Compound; Space group; Case; Method; Remark; Result
Sc2AgSi2; P4/mbm; Zr substituting for Sc, 1 in 12; r²SCAN; -; density of states within about 0.4 eV of the Fermi level 0.423 states/eV per atom
MoFe₂(101̄0); P6₃/mmc; 8.0 Å slab; r²SCAN; doubtful; work function 4.3 eV